rhombohedral Ag₇ScF₁₂ (R3̄)
functional: HSE06
sizes of the largest moments within atomic spheres (Ag): 0.28 μB
sizes of the largest moments within atomic spheres (F): 0.11 μB

tetragonal HfNbPd (P4/nmm)
functional: r2SCAN
bulk modulus: 154 GPa

orthorhombic Mg₂Pd₃Au₃ (Pmmm)
functional: r2SCAN
resistivity times mean free path along worst axis: 19.1 ×10⁻¹⁶ Ω m²

Zr5Ir3 (P63/mcm)
functional: r2SCAN
states at Fermi level with spin-orbit coupling: 0.86 per eV per atom
cohesive energy with spin-orbit coupling: 6.70 eV/atom

C20H36NiS8 (P-1)
functional: r2SCAN+rVV10 shifted to the HSE06 gap
refractive index at 589 nm (at 16° from c): 1.50
refractive index at 589 nm (at 32° from b): 1.67
refractive index at 589 nm (at 45° from a): 2.10

orthorhombic ErNiSi₃ (Cmmm)
functional: r2SCAN
interband ε2 (0.5 eV): 34
interband ε2 (0.75 eV): 24
interband ε2 (1 eV): 16
interband ε2 (1.25 eV): 19
interband ε2 (1.5 eV): 18
interband ε2 (2 eV): 20

monoclinic KBeTiTe₃ (P2₁/m)
functional: r2SCAN+rVV10
magnetisation: 0.067 T
spin polarisation at Fermi level: 100 %

triclinic Y₆PtI₁₀ (P1̄)
functional: r2SCAN+rVV10
formation energy: -1.52 eV per atom

tetragonal Rb₃MnF₇ (P4/mbm)
functional: r2SCAN+U
energy above hull: 0.0 meV/atom
density: 3.93 g/cm³

rhombohedral RbNaGa₂Br₈ (R3̄)
functional: r2SCAN+rVV10 shifted to the HSE06 gap
refractive index at 589 nm (across c): 1.84
refractive index at 589 nm (along c): 1.83

HfTiMoO6 (P42nm)
functional: r2SCAN+U
nearest neighbours (Ti–O): 1.95 Å
nearest neighbours (Mo–O): 2.01 Å
nearest neighbours (Hf–O): 2.06 Å

monoclinic C₁₇H₁₂BrCl₄NO₂ (P2₁)
functional: r2SCAN+rVV10
volume: 12.0 Å³ per atom

monoclinic PbTiO₃ (lead titanate) (C2/m)
functional: r2SCAN+rVV10
electron mass (along b): 3.5 m_e
electron mass (at 14° from a): 7.5 m_e
electron mass (at 14° from the normal to the ab plane): 10 m_e

cubic YbCr₂Al₂₀ (Fd3̄m)
functional: r2SCAN
formation energy: -0.14 eV per atom

Y2ZnS (Cmcm)
functional: r2SCAN
mean Bader charge (Y): 1.61 e
mean Bader charge (Zn): -1.52 e
mean Bader charge (S): -1.70 e

WOI3 (P42/mnm)
functional: r2SCAN+U+rVV10
electron effective mass: 0.93 electron masses